Calculated properties

formula  space group  method  resistivity times mean free path, ρλ (in the basal plane) [10⁻¹⁶ Ω m²]  resistivity times mean free path, ρλ (along c) [10⁻¹⁶ Ω m²]
Ir$_3$Pt  P4/mmm, tetragonal  PBEsol  4.268  6.225
YZrN$_2$  R$\bar{3}$m, rhombohedral  r2SCAN  12.29  11.25
V2PdCu  P4/mmm  r2SCAN  6.623  14.48
Mo$_2$C  P$\bar{3}$m1, trigonal  SG4  8.883  6.158